Simulation summary

Calculations on Cd3ReO6 (P21/c) with DFT (r2SCAN) yield a bulk modulus of 141 GPa.
With DFT (r2SCAN), we obtain for Mo2SbS2 (P21/m) a formation energy of -0.61 eV per atom.
Calculations on CaFeO(AsO4) (P212121) with r2SCAN+U yield a bulk modulus of 79 GPa.
With HSE06, as a correction to r2SCAN+rVV10, we obtain for the (110) facet of tetragonal ordered Mg₀.₅Hg₀.₂₅Zn₀.₂₅Se (I4̄2m) (remark: from the mean of two faces 0.4 eV apart) an ionisation energy by HSE06 of 6.48 eV and an electron affinity by HSE06 of 4.35 eV.